First-principles data

Compound, Space group, System, Functional, Remark, Result
monoclinic HfO2, P21/c, "In on Hf's site next to Ta on Hf's site, in its lowest form at each charge", hybrid DFT (HSE06), the supercell may bias an open shell's anisotropy; not checked against measurements, "dE_f/dε_∥ ((001) biaxial strain, tension positive, charge state -1, EF = E_VBM) -28 meV/%; formation energy strain slope, uniaxial tension ∥ [100], q = -1, EF − E_VBM = 0 -47 meV/%"
hexagonal La2O3, "P-3m1, #164", "oxygen–zirconium complex (O_i–Zr_La), most stable configuration of each charge state", hybrid DFT (HSE06), the supercell may bias an open shell's anisotropy; not checked against measurements, "dE_f/dε_∥ ((001) biaxial strain, tension positive, charge state +2, EF = E_VBM) 40 meV/%; strain derivative of the defect formation energy for uniaxial stress along [100] (tensile strain positive), charge state +2, EF at the VBM, minimum over defect orientations -37 meV/%; maximum strain derivative of the defect formation energy over orientations, uniaxial tension along [100], charge state +2, Fermi level at the VBM 61 meV/%"
bixbyite In2O3, Ia-3, "Mg on In's site next to Zr on In's site, in its lowest form at each charge", hybrid DFT (HSE06), the supercell may bias an open shell's anisotropy; not checked against measurements, "minimum dE_f/dε over defect orientations for biaxial tensile strain in the (001) plane, q = +1, EF at the VBM 13 meV/%; maximum dE_f/dε over defect orientations for biaxial tensile strain in the (001) plane, q = +1, EF at the VBM 86 meV/%; strain derivative of the defect formation energy for uniaxial stress along [110] (tensile strain positive), charge state +1, EF at the VBM, minimum over defect orientations -1 meV/%; maximum strain derivative of the defect formation energy over orientations, uniaxial tension along [110], charge state +1, Fermi level at the VBM 36 meV/%"
sapphire (Al2O3), -, "rhodium interstitial defect (Rh_i), most stable configuration of each charge state", DD-r2SCAN, the supercell may bias an open shell's anisotropy; not checked against measurements, "dE_f/dε_∥ ((001) biaxial strain, tension positive, charge state +2, EF = E_VBM) -151 meV/%; strain derivative of the defect formation energy for uniaxial stress along [100] (tensile strain positive), charge state +2, EF at the VBM, minimum over defect orientations -82 meV/%; maximum strain derivative of the defect formation energy over orientations, uniaxial tension along [100], charge state +2, Fermi level at the VBM -38 meV/%"
beta-Si3N4, -, "vacancy–hafnium complex (V_N–Hf_Si), most stable configuration of each charge state", DD-r2SCAN, the supercell may bias an open shell's anisotropy; not checked against measurements, "dE_f/dε for biaxial strain in the (001) plane, tension positive, q = 0 -173 meV/%; dE_f/dε for uniaxial stress ∥ [100] (ε > 0 in tension, q = 0, min. over orientations) -65 meV/%; dE_f/dε for uniaxial stress ∥ [100] (ε > 0 in tension, q = 0, max. over orientations) -32 meV/%"
zircon-type ZrSiO4, -, "vacancy–lanthanum complex (V_O–La_Zr), most stable configuration of each charge state", DD-r2SCAN, the supercell may bias an open shell's anisotropy; not checked against measurements, "dE_f/dε_∥ ((001) biaxial strain, tension positive, charge state -2, EF = E_VBM) -198 meV/%; strain derivative of the defect formation energy for uniaxial stress along [100] (tensile strain positive), charge state -2, EF at the VBM, minimum over defect orientations -137 meV/%; maximum strain derivative of the defect formation energy over orientations, uniaxial tension along [100], charge state -2, Fermi level at the VBM -51 meV/%"
rutile SnO2, P42/mnm, "Hg on Sn's site, in its lowest form at each charge", DFT (r2SCAN), the supercell may bias an open shell's anisotropy; not checked against measurements, "dE_f/dε for biaxial strain in the (001) plane, tension positive, q = 0 -45 meV/%; ∂E_form/∂ε for [100] uniaxial loading with free lateral relaxation, tensile strain positive, charge 0 -9 meV/%"
cubic Sc2O3, -, "zirconium–fluorine complex (Zr_Sc–F_O), most stable configuration of each charge state", hybrid DFT (HSE06), the supercell may bias an open shell's anisotropy; not checked against measurements, "minimum dE_f/dε over defect orientations for biaxial tensile strain in the (001) plane, q = +1, EF at the VBM -72 meV/%; maximum dE_f/dε over defect orientations for biaxial tensile strain in the (001) plane, q = +1, EF at the VBM -61 meV/%; strain derivative of the defect formation energy for uniaxial stress along [110] (tensile strain positive), charge state +1, EF at the VBM, minimum over defect orientations -38 meV/%; maximum strain derivative of the defect formation energy over orientations, uniaxial tension along [110], charge state +1, Fermi level at the VBM -14 meV/%"
rhombohedral LaAlO3, -, "hydrogen–strontium complex (H_i–Sr_La), most stable configuration of each charge state", DD-r2SCAN, "rough, as the host's stress is far from linear; the supercell may bias an open shell's anisotropy; depends on the cell's size; not checked against measurements", "dE_f/dε_∥ ((001) biaxial strain, tension positive, charge state +1, EF = E_VBM) -32 meV/%; strain derivative of the defect formation energy for uniaxial stress along [100] (tensile strain positive), charge state +1, EF at the VBM, minimum over defect orientations -100 meV/%; maximum strain derivative of the defect formation energy over orientations, uniaxial tension along [100], charge state +1, Fermi level at the VBM 51 meV/%"
ordered Hf0.5Zr0.5O2, "Pc, #7", "strontium–lanthanum complex (Sr_Hf–La_Zr), ordered phase of the alloy, minimum-energy defect configuration at each q", hybrid DFT (HSE06), the supercell may bias an open shell's anisotropy; not checked against measurements, "dE_f/dε for biaxial strain in the (001) plane, tension positive, q = 0 -470 meV/%; ∂E_form/∂ε for [100] uniaxial loading with free lateral relaxation, tensile strain positive, charge 0 -65 meV/%"